We ran HISS on one Cl atom replacing one O atom in a-InGaZnO₄ at a reduced density of 5.24 g/cm³ (site: O, original bonds: O–Ga 1.82 Å, O–Ga 1.89 Å, O–Zn 2.03 Å) (remark: a learned potential made the glass; not checked against measurements; one site in one model) and found that its reaction energy of filling the O vacancy (negative if favourable) (from ½Cl2, charge 0 when empty and +1 when filled, Fermi level at the conduction band minimum) is -3.16 eV and its reaction energy of filling the O vacancy (negative if favourable) (from ½Cl2, charge +2 when empty and +1 when filled, Fermi level at the conduction band minimum) is -3.05 eV.
When chlorine substituting for oxygen in amorphous indium gallium oxide with In:Ga = 1:5 (O site, d(Ga–O) = 1.83, 1.95, 1.95 Å in the defect-free cell) is calculated with HISS (remark: a learned potential made the glass; not checked against measurements; one site in one model), the reaction energy of filling the O vacancy (negative if favourable) (from ½Cl2, charge 0 when empty and +1 when filled, Fermi level at the conduction band minimum) is -2.17 eV and the reaction energy of filling the O vacancy (negative if favourable) (from ½Cl2, charge +2 when empty and +1 when filled, Fermi level at the conduction band minimum) is -2.67 eV.
When fluorine substituting for oxygen in amorphous indium zinc oxide with In:Zn = 1:3 (O site originally coordinated by Zn (2.02 Å) and three In (2.11, 2.11 and 2.45 Å)) is calculated with DD-PBE0 (remark: a learned potential made the glass; not checked against measurements; one site in one model), the reaction energy of filling the O vacancy (negative if favourable) (from ½F2, charge 0 when empty and +1 when filled, Fermi level at the conduction band minimum) is -4.36 eV and the reaction energy of filling the O vacancy (negative if favourable) (from ½F2, charge +2 when empty and +1 when filled, Fermi level at the conduction band minimum) is -4.04 eV.
We ran HSE on F occupying the oxygen site in amorphous 1:3:2 In-Ga-Zn oxide (O site with d(O–Ga) = 1.84 Å, d(O–Zn) = 1.88 Å, d(O–In) = 2.22 Å in the defect-free cell) (remark: a learned potential made the glass; not checked against measurements; one site in one model) and found that its reaction energy of filling the O vacancy (negative if favourable) (from ½F2, charge 0 when empty and +1 when filled, Fermi level at the conduction band minimum) is -4.12 eV and its reaction energy of filling the O vacancy (negative if favourable) (from ½F2, charge +2 when empty and +1 when filled, Fermi level at the conduction band minimum) is -4.96 eV.
When N occupying the oxygen site in amorphous 1:4:1 In-Ga-Zn oxide (site: O, original first shell: 3 Ga at 1.85/1.90/2.13 Å + 1 Zn at 2.20 Å) is calculated with HSE06 (relaxed in HSE06) (remark: a learned potential made the glass; not checked against measurements, and a related check on crystals missed; one site in one model), the reaction energy of filling the O vacancy (negative if favourable) (from ½N2, charge 0 when empty and -1 when filled, Fermi level at the conduction band minimum) is -0.20 eV and the reaction energy of filling the O vacancy (negative if favourable) (from ½N2, charge +2 when empty and -1 when filled, Fermi level at the conduction band minimum) is -0.42 eV.
We ran HSE06 (relaxed in HSE06) on F on O's site in amorphous In-Ga oxide (In:Ga = 1:2) (mean over sites) (remark: a learned potential made the glass; not checked against measurements) and found that its reaction energy of filling the O vacancy (negative if favourable) (from ½F2, charge 0 when empty and +1 when filled, Fermi level at the conduction band minimum) is -4.13 eV and its reaction energy of filling the O vacancy (negative if favourable) (from ½F2, charge +2 when empty and +1 when filled, Fermi level at the conduction band minimum) is -4.58 eV.
When nitrogen substituting for oxygen in amorphous indium gallium oxide with In:Ga = 3:1 (O site originally coordinated by Ga (1.97 Å) and three In (2.12, 2.19 and 2.32 Å)) is calculated with DD-PBE0 (remark: a learned potential made the glass; not checked against measurements, and a related check on crystals missed; one site in one model), the reaction energy of filling the O vacancy (negative if favourable) (from ½N2, charge +2 when empty and -1 when filled, Fermi level at the conduction band minimum) is 1.42 eV.
We ran DD-PBE0 on F occupying the oxygen site in amorphous 10:1:1 In-Ga-Zn oxide (O site originally coordinated by four In atoms at 2.15, 2.15, 2.21 and 2.21 Å) (remark: a learned potential made the glass; not checked against measurements; one site in one model) and found that its reaction energy of filling the O vacancy (negative if favourable) (from ½F2, charge 0 when empty and +1 when filled, Fermi level at the conduction band minimum) is -4.28 eV and its reaction energy of filling the O vacancy (negative if favourable) (from ½F2, charge +2 when empty and +1 when filled, Fermi level at the conduction band minimum) is -5.18 eV.
We ran HISS on nitrogen substituting for oxygen in amorphous indium zinc oxide with In:Zn = 1:1 (O site with d(O–Zn) = 1.96 Å and d(O–In) = 2.02, 2.14 Å in the defect-free cell) (remark: a learned potential made the glass; not checked against measurements, and a related check on crystals missed; one site in one model) and found that its reaction energy of filling the O vacancy (negative if favourable) (from ½N2, charge 0 when empty and -1 when filled, Fermi level at the conduction band minimum) is 0.78 eV and its reaction energy of filling the O vacancy (negative if favourable) (from ½N2, charge +2 when empty and -1 when filled, Fermi level at the conduction band minimum) is 0.58 eV.
We ran HSE06 (relaxed in HSE06) on F occupying the oxygen site in amorphous 1:1:2 In-Ga-Zn oxide (on the O site with neighbors Zn (1.93 Å), Zn (2.01 Å), In (2.08 Å) and Zn (2.11 Å) in the pristine host) (remark: a learned potential made the glass; not checked against measurements; one site in one model) and found that its reaction energy of filling the O vacancy (negative if favourable) (from ½F2, charge 0 when empty and +1 when filled, Fermi level at the conduction band minimum) is -3.53 eV and its reaction energy of filling the O vacancy (negative if favourable) (from ½F2, charge +2 when empty and +1 when filled, Fermi level at the conduction band minimum) is -4.40 eV.
When F occupying the oxygen site in amorphous 2:1:2 In-Ga-Zn oxide (O site with d(O–Ga) = 1.80 Å, d(O–Zn) = 1.96 Å, d(O–In) = 2.10 Å in the defect-free cell) is calculated with DD-PBE0 (remark: a learned potential made the glass; not checked against measurements; one site in one model), the reaction energy of filling the O vacancy (negative if favourable) (from ½F2, charge 0 when empty and +1 when filled, Fermi level at the conduction band minimum) is -3.49 eV and the reaction energy of filling the O vacancy (negative if favourable) (from ½F2, charge +2 when empty and +1 when filled, Fermi level at the conduction band minimum) is -4.70 eV.
When F occupying the oxygen site in amorphous 2:1:1 In-Ga-Zn oxide (O site originally coordinated by Zn (1.94 Å) and three In (2.12, 2.14 and 2.19 Å)) is calculated with r²SCAN (remark: a learned potential made the glass; not checked against measurements; one site in one model), the reaction energy of filling the O vacancy (negative if favourable) (from ½F2, charge 0 when empty and +1 when filled, Fermi level at the conduction band minimum) is -4.78 eV and the reaction energy of filling the O vacancy (negative if favourable) (from ½F2, charge +2 when empty and +1 when filled, Fermi level at the conduction band minimum) is -4.66 eV.
When F occupying the oxygen site in amorphous 3:1:1 In-Ga-Zn oxide (O site originally coordinated by four In atoms at 2.10, 2.18, 2.23 and 2.40 Å) is calculated with DD-PBE0 (remark: a learned potential made the glass; not checked against measurements; one site in one model), the reaction energy of filling the O vacancy (negative if favourable) (from ½F2, charge 0 when empty and +1 when filled, Fermi level at the conduction band minimum) is -4.30 eV and the reaction energy of filling the O vacancy (negative if favourable) (from ½F2, charge +2 when empty and +1 when filled, Fermi level at the conduction band minimum) is -4.51 eV.
When N occupying the oxygen site in amorphous 5:1:6 In-Ga-Zn oxide (on the oxygen site formerly bound to zinc at 1.97 and 2.33 Å and to indium at 2.05 and 2.12 Å) is calculated with HSE (remark: a learned potential made the glass; not checked against measurements, and a related check on crystals missed; one site in one model), the reaction energy of filling the O vacancy (negative if favourable) (from ½N2, charge 0 when empty and -1 when filled, Fermi level at the conduction band minimum) is 1.07 eV and the reaction energy of filling the O vacancy (negative if favourable) (from ½N2, charge +2 when empty and -1 when filled, Fermi level at the conduction band minimum) is 1.32 eV.
When fluorine substituting for oxygen in amorphous gallium zinc oxide with Ga:Zn = 1:1 (O site with d(O–Ga) = 1.79 Å and d(O–Zn) = 1.90, 1.95 Å in the defect-free cell) is calculated with HSE (remark: a learned potential made the glass; not checked against measurements; one site in one model), the reaction energy of filling the O vacancy (negative if favourable) (from ½F2, charge 0 when empty and +1 when filled, Fermi level at the conduction band minimum) is -3.77 eV and the reaction energy of filling the O vacancy (negative if favourable) (from ½F2, charge +2 when empty and +1 when filled, Fermi level at the conduction band minimum) is -5.59 eV.
We ran HSE06 (relaxed in HSE06) on F occupying the oxygen site in amorphous 1:3:6 In-Ga-Zn oxide (site: O, original bonds: O–Ga 1.82 Å, O–Ga 1.90 Å, O–Zn 2.02 Å) (remark: a learned potential made the glass; not checked against measurements; one site in one model) and found that its reaction energy of filling the O vacancy (negative if favourable) (from ½F2, charge 0 when empty and +1 when filled, Fermi level at the conduction band minimum) is -4.10 eV and its reaction energy of filling the O vacancy (negative if favourable) (from ½F2, charge +2 when empty and +1 when filled, Fermi level at the conduction band minimum) is -4.79 eV.
When F_O in a-In₂O₃ (O site originally coordinated by four In atoms at 2.06, 2.13, 2.21 and 2.44 Å) is calculated with r²SCAN (remark: a learned potential made the glass; not checked against measurements; one site in one model), the reaction energy of filling the O vacancy (negative if favourable) (from ½F2, charge 0 when empty and +1 when filled, Fermi level at the conduction band minimum) is -4.74 eV.
We ran r²SCAN on F on O's site in amorphous In-Zn oxide (In:Zn = 2:1) (mean over sites) (remark: a learned potential made the glass; not checked against measurements; the sites that gave a value needn't be typical) and found that its reaction energy of filling the O vacancy (negative if favourable) (from ½F2, charge 0 when empty and +1 when filled, Fermi level at the conduction band minimum) is -5.10 eV.
We ran HSE06 (relaxed in HSE06) on N occupying the oxygen site in amorphous 4:1:1 In-Ga-Zn oxide (O site originally coordinated by four In atoms at 2.05, 2.18, 2.26 and 2.46 Å) (remark: a learned potential made the glass; not checked against measurements, and a related check on crystals missed; one site in one model) and found that its reaction energy of filling the O vacancy (negative if favourable) (from ½N2, charge 0 when empty and -1 when filled, Fermi level at the conduction band minimum) is 1.20 eV and its reaction energy of filling the O vacancy (negative if favourable) (from ½N2, charge +2 when empty and -1 when filled, Fermi level at the conduction band minimum) is 2.08 eV.
When N on O's site in amorphous Ga-Zn oxide (Ga:Zn = 5:1) (at an O site originally bonded to Ga at 1.83 Å, Ga at 1.86 Å, Ga at 1.93 Å) is calculated with HISS (remark: a learned potential made the glass; not checked against measurements, and a related check on crystals missed; one site in one model; includes a lasting rearrangement of the glass), the reaction energy of filling the O vacancy (negative if favourable) (from ½N2, charge 0 when empty and -1 when filled, Fermi level at the conduction band minimum) is -1.79 eV and the reaction energy of filling the O vacancy (negative if favourable) (from ½N2, charge +2 when empty and -1 when filled, Fermi level at the conduction band minimum) is -4.67 eV.
We ran DD-PBE0 on Cl occupying the oxygen site in amorphous 3:2:1 In-Ga-Zn oxide (O site with d(O–Ga) = 1.82 Å, d(O–Zn) = 1.88 Å, d(O–In) = 2.14 Å in the defect-free cell) (remark: a learned potential made the glass; not checked against measurements; one site in one model) and found that its reaction energy of filling the O vacancy (negative if favourable) (from ½Cl2, charge 0 when empty and +1 when filled, Fermi level at the conduction band minimum) is -1.18 eV and its reaction energy of filling the O vacancy (negative if favourable) (from ½Cl2, charge +2 when empty and +1 when filled, Fermi level at the conduction band minimum) is -1.88 eV.
We ran DD-PBE0 on fluorine substituting for oxygen in amorphous indium zinc oxide with In:Zn = 1:2 (O site originally coordinated by Zn (1.99 Å) and three In (2.17, 2.19 and 2.35 Å)) (remark: a learned potential made the glass; not checked against measurements; one site in one model) and found that its reaction energy of filling the O vacancy (negative if favourable) (from ½F2, charge 0 when empty and +1 when filled, Fermi level at the conduction band minimum) is -5.08 eV and its reaction energy of filling the O vacancy (negative if favourable) (from ½F2, charge +2 when empty and +1 when filled, Fermi level at the conduction band minimum) is -4.66 eV.
We ran HSE06 (relaxed in HSE06) on nitrogen substituting for oxygen in amorphous indium gallium oxide with In:Ga = 2:1 (site-averaged) (remark: a learned potential made the glass; not checked against measurements, and a related check on crystals missed; the sites that gave a value needn't be typical) and found that its reaction energy of filling the O vacancy (negative if favourable) (from ½N2, charge 0 when empty and -1 when filled, Fermi level at the conduction band minimum) is 0.54 eV and its reaction energy of filling the O vacancy (negative if favourable) (from ½N2, charge +2 when empty and -1 when filled, Fermi level at the conduction band minimum) is 0.99 eV.